DFT results

Compound & Space group & Theory & Result \\
\hline
orthorhombic vanadium(III) metaphosphate (VP3O9) & No. 19 & HSE06 & calculated E_g^dir 3.43 eV \\
tetragonal Ca5Cu3 & No. 123 & r²SCAN & ρλ along the worst axis 15.4 ×10⁻¹⁶ Ω m² \\